According to rev-vdW-DF2, the reaction Cu(Me-amd)* + H* → Cu* + HMe-amd* on Al/Cu-terminated θ-CuAl2(101) (HMe-amd: N,N'-dimethylacetamidine, Me-amd: N,N'-dimethylacetamidinate) has a Cu-N distance in the transition state (breaking bond) of 2.12 Å, a N-H distance in the transition state (forming bond) of 1.40 Å, a magnitude of the transition state's imaginary frequency (rigid slab) of 1255 cm-1, a net Bader charge on the adsorbate in the transition state of -1.15 e and a zero-point correction to the forward barrier of -0.06 eV.